Relaxed structures from a DFT study of the gas-phase protolysis Ru(NH2)F4 + NH3 → Ru(NH2)2F3 + HF

They can include metastable forms and fragments. Learned potentials proposed many of the starting structures.

A free molecule (4 F, 2 H, 1 N and 1 Ru atoms, doublet), relaxed in ωB97X-D3(BJ):
8
pbc="F F F"
Ru 0.488 0.292 0.274
F 1.591 -1.16 -0.25
F 1.338 1.374 -0.88
F -0.683 1.703 0.759
F 0.655 -0.183 1.997
N -0.87 -0.52 -0.488
H -1.79 -0.086 -0.472
H -0.729 -1.42 -0.941

A free molecule (4 F, 2 H, 1 N and 1 Ru atoms, quartet), relaxed in ωB97X-D3(BJ):
8
pbc="F F F"
Ru -0.57 0.407 0.007
F -1.427 -0.596 -1.269
F -0.388 1.788 -1.204
F 0.097 1.486 1.333
F -1.27 -0.711 1.31
N 1.04 -0.487 -0.22
H 1.613 -0.457 0.62
H 0.904 -1.431 -0.577

The reactants' complex (4 F, 5 H, 2 N and 1 Ru atoms, doublet), relaxed in ωB97X-D3(BJ):
12
pbc="F F F"
Ru -0.312 -0.079 0.059
F -0.097 -1.833 -0.668
F -0.449 0.614 -1.637
F -0.569 1.669 0.792
F 0.47 -0.624 1.63
N -2.035 -0.461 0.398
H -2.658 0.218 0.831
H -2.436 -1.367 0.164
N 1.777 0.402 -0.348
H 1.947 1.361 -0.053
H 2.39 -0.219 0.171
H 1.972 0.319 -1.341
